Simulation summary

Task: estimate the r²SCAN result for a Ga atom (bonded to 5 O at 1.90 to 1.99 Å) in amorphous phase of InGaZnO<sub>4</sub> (3 K/ps quench) (defect-free, quenched sample 8) (remark: such values missed their lab check; a learned potential made the glass).
Answer: ⁷¹Ga C_Q -12.1 MHz and electric field gradient asymmetry parameter 0.26